Formula; Symmetry; System; Theory; Result
C2H5O2N; P32; element: N; r2SCAN meta-GGA; "field gradient Vzz at N 2.45 10²¹ V/m²; asymmetry η of the gradient at N 0.36; quadrupole coupling of ¹⁴N 1.213 MHz; frequency of ¹⁴N's highest NQR line 1.019 MHz"
ZnCN2; I-42d; -; r²SCAN+D4; "field gradient Vzz at N 1.79 10²¹ V/m²; asymmetry η of the gradient at N 0.63; frequency of ¹⁴N's highest NQR line 0.802 MHz"